DFT results

Task: estimate the Meep, on r²SCAN result for Ba$_{2}$ScO$_{4}$ (I4/mmm, no. 139).
Answer: polarization extinction ratio (PER) of the wire grid at 365 nm 0.0 dB and wire-grid polarizer transmittance at 365 nm 96 %

Task: estimate the Meep, on r²SCAN result for Ho3Zr2Sn3 (P63/mcm).
Answer: polarization extinction ratio (PER) of the wire grid at 365 nm 25.7 dB and wire-grid polarizer transmittance at 365 nm 65 %